Computed values

TaRe₃ [P2/m] by r2SCAN → mean atomic volume 15.5 Å³ per atom